First-principles data

Crystal	Symmetry	Theory	Remark	Formation energy [eV/atom]
Mo4 Nb3	R$\bar{3}$, No. 148	r²SCAN+SOC	doubtful: it includes the strain energy of another functional's geometry	-0.12